{"compound": "AlSe", "space_group": "P-6m2, No. 187", "method": "HSE06", "calculated Eg (monolayer) [eV]": 2.68}